Simulation summary

Within r2SCAN+U, NiO in P63/mmc is found to have a largest atom-resolved magnetic moment of 1.65 μ_B, a saturation magnetization of 0.00 T and a FM stabilisation energy against the most favourable competing order of -86.5 meV per magnetic atom. As measured, NiO (Fm-3m) has an ordered moment of 1.77 μB (for Ni).

NiMo2S4 in P-1, no. 2 was studied in DFT (r2SCAN), where its largest atom-resolved magnetic moment equals 1.13 μ_B, its saturation magnetization equals 0.00 T, its spin polarization ratio at the Fermi energy (absolute value) equals 0.0 % and its FM stabilisation energy against the most favourable competing order equals -21 meV per magnetic atom.

Within DFT (r2SCAN), Co2IBr3 in P222_1, no. 17 is found to have a largest atom-resolved magnetic moment of 2.46 μ_B, a saturation magnetization of 0.00 T and a FM stabilisation energy against the most favourable competing order of -39 meV per magnetic atom.

CaCoPH in P4/nmm, no. 129 was studied in DFT (r2SCAN) (remark: the magnetic order is undecided), where its largest atom-resolved magnetic moment equals 0.49 μ_B, its saturation magnetization equals 0.09 T, its spin polarization ratio at the Fermi energy (absolute value) equals 37 % and its FM stabilisation energy against the most favourable competing order equals 0.0 meV per magnetic atom.

Ba3Y2Cu2PtO10 in C2/m, no. 12 was studied in DFT (r2SCAN), where its largest atom-resolved magnetic moment equals 0.62 μ_B, its saturation magnetization equals 0.00 T and its FM stabilisation energy against the most favourable competing order equals -4 meV per magnetic atom.

Within DFT (r2SCAN), Mn2ReO6 in P-31m, no. 162 is found to have a largest atom-resolved magnetic moment of 3.14 μ_B, a saturation magnetization of 0.00 T, a spin polarization ratio at the Fermi energy (absolute value) of 0.0 % and a FM stabilisation energy against the most favourable competing order of -147.1 meV per magnetic atom.

KMn2SbO in I4mm was studied in DFT (r2SCAN), where its largest atom-resolved magnetic moment equals 3.62 μ_B, its saturation magnetization equals 0.00 T, its spin polarization ratio at the Fermi energy (absolute value) equals 0.0 % and its FM stabilisation energy against the most favourable competing order equals -327.3 meV per magnetic atom.

Within DFT (r2SCAN), Ba3SrCuO5 in Pmmn, no. 59 is found to have a largest atom-resolved magnetic moment of 0.43 μ_B, a saturation magnetization of 0.00 T and a FM stabilisation energy against the most favourable competing order of -56 meV per magnetic atom.